compound  symmetry  system  method  remark  surface energy per unit area [J m-2]
BaH4O2Br2  C2/c  (001) surface, 15.2 Å film  r2SCAN meta-GGA  -  0.2
Ba2CuO3(100) surface  No. 71  9.4 Å film  MS-PBEl  doubtful: it includes the strain energy of another functional's geometry  1.1
Ca5PdAg4(101) surface  No. 123  7.1 Å film  r2SCAN meta-GGA  -  0.7
Hf2Mo2C3(001) surface  No. 12  10.4 Å film  DFT (PBEsol)  -  2.6
InHBr(001) surface  No. 12  13.4 Å film  optB88-vdW  doubtful: it includes the strain energy of another functional's geometry  0.2
Sn2Ge3Se4Te(010) surface  No. 8  6.1 Å film  HSE06 hybrid DFT  -  0.3
FrK2H3(11-20) surface  No. 164  8.3 Å film  r2SCAN meta-GGA  -  0.2
PbVAsO6  P312  (11-20) surface, 5.0 Å film  DFT (PBEsol)  -  0.3
CaPt2AlSi(100) surface  No. 129  16.5 Å film  optB88-vdW  doubtful: it includes the strain energy of another functional's geometry  1.3
Mg3PdAu(001) surface  No. 63  9.4 Å film  DFT (PBEsol)  -  1.0
ordered Cs0.5K0.5C(010) surface  No. 62  8.8 Å film  HSE06 hybrid DFT  -  0.3
alpha-FeSi2(101) surface  -  11.9 Å film  r2SCAN meta-GGA  -  1.7